Calculated properties

1. N5Zr4 (space group C2/m, No. 12), point defect Cd_i: r2SCAN difference in total cell magnetic moment (with minus without one interstitial Cd atom) 0.00 μ_B
2. Cd2ZnSe2S (space group Cmc21), interstitial Cd: r2SCAN+rVV10 difference in total cell magnetic moment (with minus without one interstitial Cd atom) 0.00 μ_B